Simulation summary

Within HSE06 hybrid DFT, the point defect Al_{Si} in alpha-quartz SiO2 (space group P3_221) (charge 0, spin 1/2, about C1 symmetry, nucleus: O with 1 Si at 1.60 Å and 1 Al at 1.71 Å, 2.67 Å from the atom with the most spin) (remark: HSE06, which gave the structure, may spread the hole too far) is found to have a ¹⁷O isotropic hyperfine coupling constant of -17.0 MHz, a ¹⁷O anisotropic hfi parameter (A∥ − a)/2 of -22.0 MHz, a site spin magnetisation (Voronoi-cell integration) of 0.131 electrons, a PAW-sphere s spin population of the atom of 0.003 electrons and a site-projected net spin of p character (PAW sphere) of 0.114 electrons.

Within r²SCAN on HSE06 geometries, the H_{i}–H_{i} complex in alpha-Al2O3 (space group R-3c) (charge -1, spin 1/2, about C1 symmetry, nucleus: O with 4 Al at 1.86 to 1.95 Å and 1 H at 2.03 Å, 2.03 Å from the atom with the most spin) (remark: this charge is never the stable one; in a test radical the isotropic part was over 25% off the all-electron value) is found to have a ¹⁷O isotropic hyperfine coupling constant of -41.6 MHz and a ¹⁷O anisotropic hfi parameter (A∥ − a)/2 of -9.64 MHz.

Within HSE06 hybrid DFT, the point defect P_{O} in InGaZnO4 (space group P2/m) (Ga and Zn ordered in rows, charge +2, spin 1/2, on the O site with 2 Ga and 2 Zn at a mean 2.03 Å, about C1 symmetry, nucleus: O with 1 Ga at 1.96 Å and 3 In at 2.18 to 2.33 Å, 2.77 Å from the atom with the most spin) (remark: this charge is never the stable one) is found to have a ¹⁷O isotropic hyperfine coupling constant of -9.68 MHz, a ¹⁷O anisotropic hfi parameter (A∥ − a)/2 of -6.27 MHz, a CQ(¹⁷O) of -1.67 MHz, an asymmetry parameter η of 0.85, a site spin magnetisation (Voronoi-cell integration) of 0.036 electrons and a PAW-sphere s spin population of the atom of 0.001 electrons.

The point defect V_{O} in m-ZrO2 (charge +1, spin 1/2, on the O site with 3 Zr at a mean 2.09 Å, about C1 symmetry, nucleus: O with 3 Zr at 2.06 to 2.12 Å, 3.63 Å from the atom with the most spin) was studied in PBEsol on HSE06 geometries, where its ¹⁷O isotropic hyperfine coupling constant equals -6.77 MHz, its ¹⁷O anisotropic hfi parameter (A∥ − a)/2 equals -2.35 MHz, its CQ(¹⁷O) equals 0.78 MHz and its site spin magnetisation (Voronoi-cell integration) equals 0.039 electrons.

The point defect N_{i} in ordered Hf0.5Zr0.5O2 (space group Pc) (polar orthorhombic phase, Hf and Zr in alternate (001) planes, charge 0, spin 1/2, about C1 symmetry, nucleus: O with 2 Zr at 2.10 to 2.37 Å and 2 Hf at 2.13 to 2.21 Å, 2.64 Å from the atom with the most spin) was studied in DD-PBE0 on HSE06 geometries, where its ¹⁷O isotropic hyperfine coupling constant equals -10.3 MHz, its ¹⁷O anisotropic hfi parameter (A∥ − a)/2 equals -3.12 MHz, its CQ(¹⁷O) equals -1.06 MHz and its site spin magnetisation (Voronoi-cell integration) equals 0.017 electrons.

B on Hf's site in monoclinic HfO2 (space group P21/c) (charge 0, spin 1/2, about C1 symmetry, nucleus: O with 3 Hf at 2.05 to 2.10 Å, 2.83 Å from the atom with the most spin) was studied in PBEsol on HSE06 geometries, where its ¹⁷O isotropic hyperfine coupling constant equals -4.28 MHz, its ¹⁷O anisotropic hfi parameter (A∥ − a)/2 equals -4.15 MHz, its CQ(¹⁷O) equals 0.93 MHz and its site spin magnetisation (Voronoi-cell integration) equals 0.024 electrons.

The point defect V_{O} in cubic Y2O3 (charge -1, spin 1/2, about C1 symmetry, nucleus: O with 4 Y at 2.21 to 2.33 Å, 2.33 Å from the atom with the most spin) was studied in DD-PBE0 on HSE06 geometries, where its ¹⁷O isotropic hyperfine coupling constant equals -7.43 MHz, its ¹⁷O anisotropic hfi parameter (A∥ − a)/2 equals -2.66 MHz, its CQ(¹⁷O) equals -1.02 MHz and its site spin magnetisation (Voronoi-cell integration) equals 0.055 electrons.

Within HSE06 hybrid DFT, the Al_{Ga}–O_{i} complex in monoclinic Ga2O3 (charge -1, spin 1/2, on the Ga site with 6 O at a mean 2.00 Å, about C1 symmetry, nucleus: O with 1 Al at 1.81 Å and 2 Ga at 1.88 to 1.93 Å, 2.12 Å from the atom with the most spin) (remark: this charge is never the stable one) is found to have a ¹⁷O isotropic hyperfine coupling constant of -57.4 MHz, a ¹⁷O anisotropic hfi parameter (A∥ − a)/2 of -31.2 MHz, a CQ(¹⁷O) of 2.95 MHz, an asymmetry parameter η of 0.26, a site spin magnetisation (Voronoi-cell integration) of 0.171 electrons and a PAW-sphere s spin population of the atom of 0.008 electrons.

Within r²SCAN on HSE06 geometries, the point defect O_{i} in bixbyite In2O3 (charge -1, spin 1/2, about C1 symmetry, nucleus: O with 4 In at 2.15 to 2.43 Å and 1 O at 2.23 Å, part of the defect and with the most spin) (remark: this charge is never the stable one; in a test radical the isotropic part was over 25% off the all-electron value) is found to have a ¹⁷O isotropic hyperfine coupling constant of -80.0 MHz and a ¹⁷O anisotropic hfi parameter (A∥ − a)/2 of -97.8 MHz.

Within HSE06 hybrid DFT, the point defect V_{Ge} in tetragonal GeO2 (charge -1, spin 1/2, about Cs symmetry, nucleus: O with 1 O at 1.33 Å, part of the defect and with the most spin) (remark: the state is in doubt) is found to have a ¹⁷O isotropic hyperfine coupling constant of -56.4 MHz, a ¹⁷O anisotropic hfi parameter (A∥ − a)/2 of -133 MHz, a CQ(¹⁷O) of 20.1 MHz, an asymmetry parameter η of 0.62, a site spin magnetisation (Voronoi-cell integration) of 0.750 electrons and a PAW-sphere s spin population of the atom of 0.012 electrons.

Within r²SCAN on HSE06 geometries, the V_{O}–V_{O} complex in hexagonal La2O3 (space group P-3m1) (charge -3, spin 3/2, on the O site with 4 La at a mean 2.39 Å and the O site with 4 La at a mean 2.39 Å, about C2h symmetry, nucleus: O with 6 La at 2.66 to 2.77 Å, 2.77 Å from the atom with the most spin, mean of 2 alike) (remark: the ground state is unsure; in a test radical the isotropic part was over 25% off the all-electron value) is found to have a ¹⁷O isotropic hyperfine coupling constant of -2.27 MHz and a ¹⁷O anisotropic hfi parameter (A∥ − a)/2 of -0.43 MHz.

The V_{O}–V_{Sn} complex in tetragonal rutile SnO2 (charge -1, spin 1/2, about C1 symmetry, nucleus: O with 3 Sn at 2.07 to 2.08 Å, 2.63 Å from the atom with the most spin) was studied in DD-PBE0 on HSE06 geometries, where its ¹⁷O isotropic hyperfine coupling constant equals -12.1 MHz, its ¹⁷O anisotropic hfi parameter (A∥ − a)/2 equals -11.1 MHz, its CQ(¹⁷O) equals 5.82 MHz and its site spin magnetisation (Voronoi-cell integration) equals 0.059 electrons.

The point defect V_{O} in rutile (TiO2) (charge +1, spin 1/2, about Cs symmetry, nucleus: O with 3 Ti at 1.87 to 2.05 Å, 2.05 Å from the atom with the most spin) was studied in DD-PBE0 on HSE06 geometries (remark: the defect's images may have set the spin's place; its structure isn't quite that of the measured centre), where its ¹⁷O isotropic hyperfine coupling constant equals 4.56 MHz, its ¹⁷O anisotropic hfi parameter (A∥ − a)/2 equals -1.60 MHz, its CQ(¹⁷O) equals 1.68 MHz and its site spin magnetisation (Voronoi-cell integration) equals 0.012 electrons.

Within HSE06 hybrid DFT, O on N's site in BN (space group F-43m) (charge 0, spin 1/2, about Td symmetry, nucleus: O with 4 B at 1.65 Å, part of the defect, 1.65 Å from the atom with the most spin) (remark: this charge is never the stable one; may not be the lowest state of this charge; not fully relaxed; the cell is far too small for this state) is found to have a ¹⁷O isotropic hyperfine coupling constant of -189 MHz, a ¹⁷O anisotropic hfi parameter (A∥ − a)/2 of 0.00 MHz, a CQ(¹⁷O) of 0.00 MHz, a site spin magnetisation (Voronoi-cell integration) of 0.019 electrons, a PAW-sphere s spin population of the atom of 0.018 electrons and a site-projected net spin of p character (PAW sphere) of -0.004 electrons.